DFT results

CuNiPtTa (I-4m2), (100) face, thickness t = 5.7 Å by GGA-PBEsol => D(E) averaged from about 0.2 eV below to about 0.2 eV above EF 0.958 states/eV per atom